zinc-blende ZnS (space group F-43m), vacancy of Zn, net spin 1 μB at charge +1 and 0 μB at charge 0
functional: HSE06
mass-weighted atomic displacement between the relaxed +1 and 0 charge states: 3.28 amu^½ Å
largest atomic displacement between the +1 and 0 charge states: 0.26 Å

La-V co-doped m-Hf0.5Zr0.5O2 (P21/c), 9.38 cat% La and 9.38 cat% V, zero stress, one Hf13Zr13La3V3O64 special quasirandom structure (SQS)
functional: LDA
mean static k value at fixed strain: 24.4
lowest eigenvalue of the clamped static dielectric tensor: 20.0
intermediate principal static dielectric constant at constant strain: 25.8
highest principal component of the static clamped-strain permittivity: 27.5

gas-phase abstraction TaH3Cp2 + NH2 → TaH2Cp2 + NH3
functional: PBE0-D3(BJ)//ωB97X-D3(BJ)
remark: the same calculation in ωB97M-V missed its lab check on transition metals' reaction enthalpies; strong spin-orbit coupling is left out
Δ_rH(298 K): -179.5 kJ/mol

InPd2 (space group Pnma)
functional: r²SCAN + spin-orbit coupling
remark: not checked against measurements
ρ₀λ product along a (constant mean free path approximation): 22.9 ×10⁻¹⁶ Ω m²
product of bulk resistivity and electron mean free path for current along b, with constant mean free path: 11.3 ×10⁻¹⁶ Ω m²
resistivity–mean free path product for transport along c, constant-λ approximation: 10.2 ×10⁻¹⁶ Ω m²
direction-averaged ρ₀λ product (constant mean free path approximation): 13.0 ×10⁻¹⁶ Ω m²

zircon-type ZrSiO4, nearest-neighbor F_O–Y_Zr pair, charge state +1, total spin 1/2, approximate point group C1
functional: DD-PBE0 on HSE06 geometries
total spin-up minus spin-down population of the F atoms: 0.00 electrons
total spin-up minus spin-down population of the O atoms: 1.03 electrons
total spin-up minus spin-down population of the Si atoms: -0.01 electrons
total spin-up minus spin-down population of the Y atoms: 0.00 electrons
total spin-up minus spin-down population of the Zr atoms: -0.02 electrons

monoclinic hafnium dioxide (space group P21/c), nearest-neighbor La_Hf–Cu_i pair, charge state +2
functional: r2SCAN
remark: such values missed their lab check
initial-state O 1s core-level shift ΔE_B with respect to the perfect crystal for the atom at 3.3 Å from the defect centre: -0.09 eV
initial-state O 1s core-level shift ΔE_B with respect to the perfect crystal for the atom at 3.4 Å from the defect centre: 0.48 eV
initial-state O 1s core-level shift ΔE_B with respect to the perfect crystal for the atom at 3.5 Å from the defect centre: 0.63 eV
initial-state O 1s core-level shift ΔE_B with respect to the perfect crystal for the atom at 3.6 Å from the defect centre: 1.75 eV
initial-state O 1s core-level shift ΔE_B with respect to the perfect crystal for the atom at 3.9 Å from the defect centre: 0.08 eV
initial-state O 1s core-level shift ΔE_B with respect to the perfect crystal for the atom at 4.2 Å from the defect centre: 0.03 eV

fluorite calcium difluoride, K_i center, Δμ_i = 0 for all elements, relative to the elemental phases
functional: r²SCAN with HSE06 band edges
remark: a lower state may be missing; not checked against measurements
formation energy (E_F = E_g/2): 0.38 eV
defect charge state q (E_F at midgap): 1 e

amorphous Al2O3/amorphous InGaZnO4 heterostructure, O vacancy with added Cl (charge +1; 2.1 Å into the amorphous Al2O3 from the interface; nearest its centre are Cl at 0.0 Å, Al at 2.2 Å and In at 2.6 Å) in a stack
functional: PBEsol on HSE06 geometries
remark: atoms' shifts narrowly missed their lab check; one small model of the interface; includes a wider rearrangement of the stack
defect-induced initial-state Al 2p core-level shift for one atom 2.2 Å from the defect center: 0.79 eV
defect-induced initial-state In 3d core-level shift for one atom 2.6 Å from the defect center: 0.78 eV
defect-induced initial-state O 1s core-level shift for one atom 2.7 Å from the defect center: 0.45 eV
defect-induced initial-state Al 2p core-level shift for one atom 2.7 Å from the defect center: 0.57 eV
defect-induced initial-state O 1s core-level shift for one atom 2.8 Å from the defect center: 0.38 eV
defect-induced O 1s XPS binding energy shift in the initial-state approximation for the one atom of the lower-valued of 2 types located 2.9 Å from the center of the defect: 0.21 eV

HF-treated TiO2 anatase (001) (bare before treatment, 1.6 HF/nm² adsorbed), 1.28 nm^2 surface supercell
functional: r²SCAN+rVV10
remark: a rebuilt layer, which a real surface needn't reach; the starting surface has a lower form
⟨q_Bader⟩, added H, CN_O = 1: 0.66 e
d_H-O (avg.), added H bound to 1 O: 0.977 Å

isolated tantalum adatom on the (111) surface of copper subjected to 1.5% tensile biaxial strain
functional: r²SCAN+rVV10
nearest-neighbor Cu distance at the lowest-energy site: 2.42 Å
elevation above the unadsorbed surface's outermost atom at the energetically lowest site: 1.79 Å
atoms-in-molecules (AIM) charge at the lowest-energy site: 0.65 e
adatom local spin magnetic moment, magnitude, by Hirshfeld analysis at the energetically most favourable site: 2.00 μ_B

bare β-Si3N4 (0001) surface, surface Si atom (bonded to 3 N, and to C of the adsorbate; 0.2 Å below the adsorbate-free surface's top heavy atom) beside reacted HfCp(NMe2)3 (split into C11H22HfN3 (on N and Si) and H (on N)), adsorbate coverage of 0.67 per nm²
functional: HSE06 ΔSCF on r²SCAN+rVV10 geometries
remark: its lab check passed, but had no case like this; the surface is metastable, as it has a lower form; other products may be lower
BE(Si 2p3/2) relative to E_vac of the surface prior to adsorption (single-line experimental calibration): 106.11 eV
Si 2p3/2 binding energy shift relative to the substrate peak: -0.70 eV

F-decorated V_As near the interface between Al2O3 and cation-terminated In0.5Ga0.5As(001), 2.0 Å deep in In0.5Ga0.5As, from interface 1 at its cation-terminated top (001) face bordering Al2O3
functional: r2SCAN
remark: one site in one model; not checked against measurements
binding energy E_b referenced to an isolated F atom, positive for a bound state, with the defect charge unchanged at +2: 5.65 eV

clean β2(2×4) reconstruction of InAs(001), reaction CCl4(g) → CCl3* + Cl* (dissociative adsorption; CCl3 goes to the As atom and Cl to the In atom) at a threefold atom at the trench's edge and the dimer atom that it bears (bare In and bare As), periodic surface cell, 2.96 nm²
functional: rev-vdW-DF2//r²SCAN+rVV10
remark: not checked against measurements
precursor-state adsorption energy before reaction (negative = bound): -0.44 eV
product energy referenced to the separated reactants: -1.89 eV

adlayer of ZrCp on Al-terminated D023-ZrAl3(110), cell cross-section 2.45 nm^2
functional: optB88-vdW//rev-vdW-DF2
remark: not checked against measurements; at best metastable in rev-vdW-DF2; a forced packing, past saturation
E_f per adsorbate at 4.5 nm⁻² (average, referenced to Zr(s), CH4(g) and H2(g)): 4.28 eV

4H-carborundum, Al_C center, cubic-like C lattice site (k), N↑ − N↓ = 1 at charge +2 and 2 at charge +1 (moments in μB), local-minimum but not lowest-energy structure at charge +1
functional: HSE06
remark: the same atoms are lower as another defect; the spin is unsure; a lower electronic state was found; such values missed their lab check
relaxation energy in charge state +2, from the equilibrium geometry of charge state +1: 0.70 eV
S (q = +2, from the q = +1 geometry): 18
effective phonon energy ħΩ in charge state +2, along the +2/+1 configuration coordinate: 35 meV
relaxation energy in charge state +1, from the equilibrium geometry of charge state +2: 1.05 eV
S (q = +1, from the q = +2 geometry): 36
effective phonon energy ħΩ in charge state +1, along the +2/+1 configuration coordinate: 27 meV

clean InP(110) slab, reaction NH3(g) → NH2* + H* (dissociative adsorption; NH2 goes to the In atom and H to the P atom) at two bonded surface atoms (bare In and bare P), slab area 1.47 nm² per cell
functional: r²SCAN+rVV10
remark: this method missed its lab check on barriers
forward barrier from the adsorbed state: 2.01 eV
energy of the transition state with respect to the infinitely separated reactants: 0.74 eV
activation barrier for the reverse reaction: 0.23 eV

adsorbate-free Co(0001) surface, ordered monolayer of the sulfonic acid C10H5F17O3S (R-SO3H → RSO3* + ½ H2, R = 1H,1H,2H,2H-perfluorodecyl), molecular coverage 3.17 nm⁻², 1 per periodic cell
functional: rev-vdW-DF2
remark: this kind of calculation missed its lab check; such changes were mostly too negative
overlayer-induced change in work function ΔW: -0.55 eV

rock salt magnesia, Hf_Mg center, charge 0, spin 1, about C2h symmetry, nucleus: O with 5 Mg at 2.04 to 2.13 Å and 1 Hf at 2.19 Å, 2.19 Å from the atom with the most spin, mean of 2 alike
functional: r²SCAN on HSE06 geometries
¹⁷O quadrupole coupling constant: -0.96 MHz
N↑ − N↓ in the atom's Voronoi cell: 0.080 electrons

CH3 adsorbed on the Cp-precovered, Al/Ni-terminated NiAl(110) surface (3.7 Cp/nm²), cell cross-section 1.64 nm^2
functional: RPBE//rev-vdW-DF2
remark: the same calculation in rev-vdW-DF2 missed its lab check on clean surfaces; the clean surface's cell may differ in width
change in adsorbate binding energy from the clean surface (positive = weakened, negative = strengthened): 0.11 eV

hydroxylated α-cristobalite SiO2(101) (single silanols, 4.9 OH/nm²), Sb atom (in C6H18BiClSbSi2; bonded to 2 Si and Bi) of the adsorbed product of the step O-BiCl2* + Sb(SiMe3)3 → O-BiCl(Sb(SiMe3)2)* + SiMe3Cl (earlier: BiCl3 binds at O-H and loses Cl as HCl), adsorbate coverage of 0.61 per nm²
functional: r²SCAN ΔSCF on r²SCAN+rVV10 geometries
remark: not checked against measurements; the product may have lower forms
initial-state part of the Sb 3d5/2 shift (relative to Sb bonded to 3 Si in gaseous Sb(SiMe3)3): 1.00 eV

TiSi (space group Pnma), Sc migration by the vacancy mechanism, on Ti's site, paired with a vacancy of Ti, axes b < c < a
functional: optB86b-vdW on r²SCAN geometries
remark: not checked against measurements
solute–vacancy binding enthalpy at 0 K (positive when the pair is bound): 0.01 eV

bare NiSi(010), in the setting Pnma, whose b is the shortest axis, O atom (bonded to C and Ti, and to Si of the surface; one of 3 alike) of intact adsorbed Ti(OMe)4, coverage 0.89 per nm²
functional: RPBE ΔSCF on r²SCAN+rVV10 geometries
remark: its lab check passed, but had no case like this; the thin slab distorts; the surface is metastable, as it has a lower form; partly dissociated, with a bond stretched by over 18%
O 1s binding energy (referenced to the Fermi level, calibrated to one measured line): 532.70 eV

MoI4(ads) on Si-terminated t-MoSi2(112) (Cl precoverage = 8.1 nm⁻²), cell cross-section 1.24 nm^2
functional: r²SCAN+rVV10//rev-vdW-DF2
remark: the layer has a lower arrangement that the search missed; may include a further rebuilding of the surface; a rough estimate, and no saddle; the path's top lies elsewhere
energy barrier for the molecule to penetrate the adlayer, relative to the gas phase: 0.72 eV

(2×1)-reconstructed Si(100) surface with one Si–NH2 and one Si–H per dimer, all Si–NH2 on the same side of the row, Ru atom (in O2Ru; bonded to 2 O, and to 3 Si of the surface) of reacted RuO4 (split into ORu (on Si) and 3 × O (on Si)), adsorbate coverage of 0.85 per nm²
functional: r²SCAN ΔSCF on r²SCAN+rVV10 geometries
remark: its lab check passed, but had no case like this; its calibration, in a metal, may not carry over; other products may be lower; less sure, as electrons probably drifted into a level that the hole pulls down; less sure for a transition metal in a compound
BE(Ru 3d5/2) relative to E_vac of the surface prior to adsorption (single-line experimental calibration): 283.68 eV